First-principles data

With HSE, we obtain for N-decorated O vacancy near the interface of amorphous HfO2 on amorphous InGa3Zn2O8 (0.7 Å from interface 1 on the amorphous InGa3Zn2O8 side) (remark: one site in one model; a nearby site is lower; a lower state of another sort isn't counted; a lower structure may be missing; includes a wider rearrangement of the stack; not checked against measurements) a passivation energy with respect to molecular N2 for EF at midgap of amorphous InGa3Zn2O8 (exothermic < 0) of 0.09 eV and an energy change on passivation from NH3, evolving 3/2 H2, with the Fermi level at midgap of amorphous InGa3Zn2O8 (exothermic < 0) of 1.21 eV.